DFT results

Q: What does DD-PBE0 on HSE06 geometries give for a N atom occupying an O lattice site adjacent to a N atom occupying an O lattice site (NO–NO) in monoclinic zirconia in P2₁/c (charge +1, spin 1/2, on the O site with 3 Zr at a mean 2.09 Å and the O site with 3 Zr at a mean 2.09 Å, about C1 symmetry, nucleus: Zr with 6 O at 2.04 to 2.30 Å and 1 N at 2.22 Å, 3.07 Å from the atom with the most spin) (remark: the isotropic part is numerically unsure by about 3 MHz; the isotropic part lacks core polarization)?
A: The isotropic ⁹¹Zr hyperfine coupling a is -55.5 MHz.